First-principles data

the reaction CH3NCCH2* + O* → CH3NCCH* + OH* on Ru(10-11) by rev-vdW-DF2 → TS C···H distance (bond cleavage) 1.50 Å, r(H···O) of the newly forming bond in the transition structure 1.13 Å, rigid-slab imaginary frequency at the first-order saddle point, given as a positive number 894 1/cm, net atomic Bader charges summed over the adsorbate in the transition state -1.28 e, change in forward activation energy on including zero-point energy -0.16 eV